Calculated properties

r²SCAN gives VWNiIr in Pmmm an electrons per atom (filled shells, Ir 5d) of 7.9 and a band centre from the Fermi level (filled shells, Ir 5d) of -3.84 eV.
r2SCAN+rVV10 predicts that C18H24Br4I2S8 in C2/m has a volume of 13.7 Å³ per atom.
r²SCAN gives BaAg4Ge in Cmcm a states at the Fermi level per eV per atom of its element (Ba 5d) of 0.36, a states at the Fermi level per eV per atom of its element (Ag 4d) of 0.040, a states at the Fermi level per eV per atom of its element (Ge 4s) of 0.030 and a states at the Fermi level per eV per atom of its element (Ge 4p) of 0.56.
HSE06 predicts that K3Nd2SbTe6 in C2/m (remark: 4f levels left out) has a calculated band gap of 2.35 eV.
r²SCAN predicts that Y3Mg3IrCu2 in P-62m has a resistivity times mean free path along worst axis of 21.7 ×10⁻¹⁶ Ω m².
r²SCAN predicts that HfZr5 in P6/mmm has a unscreened plasma energy of free electrons of 3.78 eV, a lowest plasmon of 16.27 eV, a sunlight absorbed by an opaque piece of 40 %, a daylight through a 10 nm film of 17 %, a width of hyperbolic range of 0.00 eV and a mean interband ε2 from 800 to 2500 nm of 40.
r2SCAN+rVV10 shifted to the HSE06 gap gives KNbOBr4 in C2 an onset of direct absorption at 1 per μm of 2.84 eV, a calculated onset above band gap of 0.04 eV, an onset of direct absorption at 10 per μm of 2.99 eV, a direct absorption at 589 nm of 0.00 per μm and an efficiency of an ideal solar cell 0.5 μm thick by direct absorption of 6.5 %.
HSE06 predicts that Eu2VMoO6 in P-1 has a calculated least direct gap of 0.18 eV.